With PET-OMat-S+D3(BJ) (machine-learned potential), we obtain for a neutral Se-on-S antisite defect (site 3 of 3) in monoclinic HgZn₄S₃Se₂ (space group Cm) (30-atom supercell, referenced to the pure elements) a defect formation energy of 0.38 eV.
With DFT-r2SCAN, we obtain for a neutral Li vacancy (next to 4 Li, 3 Mg and 3 Si) in rhombohedral Li₄CaMgSi₂ (space group R3m) (32-atom supercell, referenced to the pure elements) (remark: doubtful: it includes the strain energy of another functional's geometry) a defect formation energy of 0.47 eV.